First-principles data

1. non-crystalline Al₂O₃ with 7.2 surface OH groups per square nanometer, reaction [C8H17O3P]H* + MoO2Cl2 → [C8H17O3P]MoO2Cl* + HCl at a full inhibitor layer of octylphosphonic acid (bound by OctPO3H2 → OctPO3H2*; 4.5 per nm²), less one molecule per cell,, 1.11 nm² cell: ωB97M-V//r2SCAN+rVV10 (remark: not checked against measurements; a chelated product may be lower; one patch of a glass that a learned potential made; the reference layer relaxed to a lower form; the slab has a lower form) overall reaction energy, separated reactants to separated products -0.03 eV
2. pristine Cu(111), reaction C12H28NSi* → CH2* + C11H26NSi* at a full inhibitor layer of (dimethylamino)dimethyl(octyl)silane (bound by SiMe2(nOct)(NMe2) → SiC12H28N* + ½ H2; 1.3 per nm²), 1.48 nm² cell: rev-vdW-DF2//r2SCAN+rVV10 (remark: r2SCAN+rVV10 missed its lab check on layers' densities and losses; counts from a higher form of the layer; the products may lie far above their lowest places) ΔE_rxn to the adsorbed products 1.42 eV
3. non-crystalline SiO₂ with 4.1 surface OH groups per square nanometer, reaction O-[C3H9Si]* + Ni(dmap)2 → O-Ni(dmap)* + [C3H9Si]dmap (Ni(dmap)2 = bis(1-dimethylamino-2-propoxo)nickel) at a full inhibitor layer of (dimethylamino)trimethylsilane (bound by SiMe3(NMe2) + H* → SiC3H9* + C2H7N; 2.8 per nm²), 1.45 nm² cell: HSE06-D3(BJ)//r2SCAN+rVV10 (remark: not checked against measurements; one patch of a glass that a learned potential made; the slab has a lower form) ΔE_rxn (separated reactants → adsorbed products) 1.32 eV, overall reaction energy, separated reactants to separated products 0.38 eV
4. bare TiN(100) slab, reaction RuCpEt(CO)2 → Ru(C5H5)(CO)2* + Et* (RuCpEt(CO)2 = dicarbonyl(cyclopentadienyl)(ethyl)ruthenium), 1.16 nm² cell: optB88-vdW//r2SCAN+rVV10 (remark: not checked against measurements) ΔE, separated reactants → adsorbed products, annealed surface -2.15 eV
5. amorphous HfO2 with 6.7 OH per nm², reaction acetone → acetone* (bound by its C and its O), 1.19 nm² cell: rev-vdW-DF2//r2SCAN+rVV10 (remark: not checked against measurements; one patch of a glass that a learned potential made) ΔE_rxn (separated reactants → adsorbed products) -0.40 eV
6. pristine Co(0001), reaction Si(nPr)(OMe)3 → C6H15O3Si* + H* (by C-H scission; Si(nPr)(OMe)3 = trimethoxy(propyl)silane), 1.47 nm² cell: rev-vdW-DF2//r2SCAN+rVV10 (remark: not checked against measurements) ΔE, separated reactants → adsorbed products, annealed surface -1.09 eV
7. bare Mo(110), reaction [O]* + MoOF4 → F* + [O]MoOF3* at a full inhibitor layer of acetic acid (bound by AcOH → C2H3O* + O* + ½ H2; 3.9 per nm²), 1.54 nm² cell: rev-vdW-DF2//r2SCAN+rVV10 (remark: not checked against measurements; what leaves is a radical) overall reaction energy, separated reactants to separated products 3.88 eV
8. amorphous MoO3 with 4.1 OH per nm² (a model of molybdenum's native oxide), carrying the product of Ru(dmbd)(CO)3 → Ru(dmbd)(CO)2* + CO, reaction Ru(dmbd)(CO)2* + H2 → Ru(dmbd)(CO)(H2)* + CO, 1.46 nm² cell: r2SCAN+rVV10 (remark: not checked against measurements; one patch of a glass that a learned potential made; the precursor's own reaction is doubtful) overall reaction energy, separated reactants to separated products 1.30 eV
9. a-Si₃N₄ with 4.3 NH₂/nm² and 4.3 NH/nm², reaction [C6H5O]* + Hf(NMe2)4 → NMe2* + [C6H5O]Hf(NMe2)3 (Hf(NMe2)4 = tetrakis(dimethylamido)hafnium) at a full inhibitor layer of phenol (bound by phenol → C6H5O* + H*; 1.7 per nm²), 1.16 nm² cell: ωB97M-V//r2SCAN+rVV10 (remark: not checked against measurements; its edge-sharing tetrahedra may be unusually reactive; one patch of a glass that a learned potential made; the slab has a lower form) ΔE_rxn (separated reactants → adsorbed products) -1.05 eV, overall reaction energy, separated reactants to separated products -0.05 eV
10. model native oxide of W: a-WO₃, 4.1 OH nm⁻², reaction Ru(tmm)(CO)3 → Ru(tmm)(CO)2* + CO (Ru(tmm)(CO)3 = tricarbonyl(trimethylenemethane)ruthenium) at a full inhibitor layer of 3-hexyne (bound by hexyne + H* → C6H11*; 2.7 per nm²), less one molecule per cell,, 1.46 nm² cell: r2SCAN+rVV10 (remark: not checked against measurements; one patch of a glass that a learned potential made) ΔE_rxn (separated reactants → adsorbed products) 0.76 eV, overall reaction energy, separated reactants to separated products 0.78 eV
11. wurtzite-type CoO(0001) surface with a bridging OH coverage of 5.7 nm⁻² (model of the native oxide of Co), reaction Ru(EtCp)2 → C14H17Ru* + H* (by C-H scission, and then H2O leaves to the gas; Ru(EtCp)2 = bis(ethylcyclopentadienyl)ruthenium) at a full inhibitor layer of 3-hexyne (bound by hexyne + H* → C6H11*; 2.8 per nm²), 1.40 nm² cell: optB88-vdW//r2SCAN+rVV10 (remark: not checked against measurements; this method nearly closes the oxide's gap) ΔE_rxn (separated reactants → adsorbed products) 1.14 eV, overall reaction energy, separated reactants to separated products 1.63 eV
12. bare cubic TaN(100), distorted, reaction C2H3O2* → CH3* + CO2 at a full inhibitor layer of acetic acid (bound by AcOH → C2H3O2* + ½ H2; 5.2 per nm²), 1.54 nm² cell: RPBE//r2SCAN+rVV10 (remark: r2SCAN+rVV10 missed its lab check on layers' densities and losses; a structure isn't fully relaxed; the ideal slab's distortion is peculiar to this cell) reaction energy after desorption of the gaseous product 1.86 eV, ΔE_des (gaseous product) -0.24 eV
13. Si(100)-(2×1):OH,H (one pair per dimer, OH confined to one side of the dimer row), reaction Si-H* + MoCl5 → Si-Cl* + MoHCl4 at a full inhibitor layer of (dimethylamino)trimethylsilane (bound by SiMe3(NMe2) + H* → SiC3H9* + C2H7N; 3.4 per nm²), less one molecule per cell,, 1.18 nm² cell: rev-vdW-DF2//r2SCAN+rVV10 (remark: not checked against measurements) ΔE_rxn (separated reactants → adsorbed products) -0.68 eV, overall reaction energy, separated reactants to separated products -0.17 eV
14. pristine W(110), reaction AlMe3 → C3H8Al* + H* (by C-H scission; AlMe3 = trimethylaluminium) at a full inhibitor layer of butanethiol (bound by BuSH → C4H9S* + ½ H2; 6.1 per nm²), 1.48 nm² cell: rev-vdW-DF2//r2SCAN+rVV10 (remark: not checked against measurements; the inhibitors move aside, over an unknown barrier) ΔE_rxn (separated reactants → adsorbed products) 1.22 eV
15. bare TiC(100), reaction RuO4 → RuO3* + O*, 1.21 nm² cell: RPBE//r2SCAN+rVV10 (remark: not checked against measurements) ΔE_rxn (separated reactants → adsorbed products) -2.86 eV
16. pristine Ru(0001), reaction MoO2(acac)2 → C10H13MoO6* + H* (by C-H scission; MoO2(acac)2 = bis(acetylacetonato)dioxomolybdenum), 1.57 nm² cell: rev-vdW-DF2//r2SCAN+rVV10 (remark: not checked against measurements; a structure isn't fully relaxed) ΔE, separated reactants → adsorbed products, annealed surface -3.93 eV
17. Si₀.₅Ge₀.₅(100)(2×1) at 1 ML H coverage (one H on each dimer atom), reaction Si-H* + MoF6 → Si-F* + MoHF5, 1.22 nm² cell: optB88-vdW//r2SCAN+rVV10 (remark: not checked against measurements; one random arrangement of the alloy) ΔE_rxn (separated reactants → adsorbed products) -0.21 eV, overall reaction energy, separated reactants to separated products 0.30 eV, ΔE_des (gaseous product) 0.51 eV
18. disordered RuO₂ layer on Ru(0001), with 3.8 OH per nm² (a model of ruthenium's native oxide), reaction HfCp(OMe)3 → Hf(OMe)3* + C5H5* (HfCp(OMe)3 = (cyclopentadienyl)trimethoxohafnium), 1.57 nm² cell: optB88-vdW//r2SCAN+rVV10 (remark: not checked against measurements; its electronic state is in doubt; one patch of a glass that a learned potential made) ΔE, separated reactants → adsorbed products, annealed surface -2.32 eV
19. hydroxylated monoclinic ZrO2(-111), with 4.5 bridging OH per nm², carrying the product of O-H* + Mo(NMe2)4 → O-Mo(NMe2)3* + HNMe2, reaction Mo(NMe2)3* + H2 → MoH(NMe2)2* + HNMe2 (with further changes of bonds), 1.33 nm² cell: r2SCAN+rVV10 (remark: not checked against measurements; a structure isn't fully relaxed; the precursor's own reaction is doubtful) ΔE_rxn (separated reactants → adsorbed products) 0.12 eV
20. NiSi(010) (bare, space group Pnma, shortest axis b), reaction C4H9S* → C4H9* + S* at a full inhibitor layer of butanethiol (bound by BuSH → C4H9S* + H*; 4.4 per nm²), 1.13 nm² cell: rev-vdW-DF2//r2SCAN+rVV10 (remark: r2SCAN+rVV10 missed its lab check on layers' densities and losses; the products may lie far above their lowest places; the slab has a lower form) ΔE_rxn to the adsorbed products 0.08 eV
21. bare β-Mo2N(001), reaction Hf(NMe2)4 → C8H23HfN4* + H* (by C-H scission, on the surface's metal atoms; Hf(NMe2)4 = tetrakis(dimethylamido)hafnium), 1.44 nm² cell: optB88-vdW//r2SCAN+rVV10 (remark: not checked against measurements; its electronic state is in doubt; r2SCAN+rVV10's magnetism here may be an artefact; the slab has a lower form) ΔE_rxn (separated reactants → adsorbed products) -3.80 eV